Computed values

| Crystal | Symmetry | Method | Result |
|---|---|---|---|
| CrAg₈ intermetallic | I4/mmm | DFT-r2SCAN | mean Bader basin volume (Cr) 13.3 Å³; mean Bader basin volume (Ag) 17.7 Å³ |
| CsIrTeO₆ | Imma | DFT-r2SCAN | field gradient Vzz (Cs) 1.96 ×10²¹ V/m²; field gradient's asymmetry (Cs) 0.76; quadrupole coupling size (Cs) 0.163 MHz; highest NQR line (Cs) 0.033 MHz; field gradient Vzz (Te) 12.0 ×10²¹ V/m²; field gradient's asymmetry (Te) 0.59 |